DFT results

We ran r2SCAN meta-GGA on Cs2Na2Mg4SbAs3 [I4mm] (under biaxial strain of -1.2% in the (001) plane) and found that its strain perpendicular to the (001) plane is 0.911 %.

We ran r2SCAN meta-GGA on Ti3WC4 [R-3m] and found that its volume is 10.2 Å³ per atom.

We ran TASK on Cd3ZnSTe3 [Amm2] and found that its effective mass of electrons is 0.17 mₑ.

We ran DFT (PBEsol) on Ag2CaSnCl6 [R3] and found that its bulk modulus K is 39 GPa.